DFT results

Q: What does LDA give for Li substituting for Ag (site 2 of 2) in KAgCdSe2 (P-1) (1 in 6) (remark: doubtful: it includes the strain energy of another functional's geometry)?
A: The substitutional energy is -1.58 eV.

Task: estimate the LDA result for the neutral V_Zn defect in Mg5ZnIn2 (C2/m, monoclinic) (relative to the pure elements, supercell of 32 atoms) (remark: doubtful: it includes the strain energy of another functional's geometry).
Answer: defect formation energy 0.81 eV

Task: estimate the LDA result for SiC (Cm) (remark: doubtful: it includes the strain energy of another functional's geometry).
Answer: E_f 0.49 eV/atom
In the lab, SiC (phase not stated) shows a formation enthalpy of -65.3 kJ/mol (298 K).

Q: What does r2SCAN+rVV10 give for a 2D slab of FePbO3 (R-3, rhombohedral) (1L)?
A: The average nearest-neighbor distance is 1.978 Å, the z_max − z_min of the atomic positions is 4.464 Å and the a is 5.051 Å.

Task: estimate the HSEsol result for Sc2InAlC (P4/mmm).
Answer: B0 117 GPa

Task: estimate the GAM result for Nb3MoS7Se (R3m, rhombohedral).
Answer: density of states within about 0.4 eV of the Fermi energy 0.569 states/eV per atom

Task: estimate the r2SCAN result for the RhPt3Pd3 (10-11) surface (R-3, rhombohedral) (11.4 Å thick).
Answer: density of states within about 0.2 eV of the Fermi energy 1.819 states/eV per atom

Task: estimate the r2SCAN result for the Nb3MoRu (010) surface (Cmcm, orthorhombic) (16.1 Å thick).
Answer: density of states within about 0.2 eV of the Fermi energy 0.815 states/eV per atom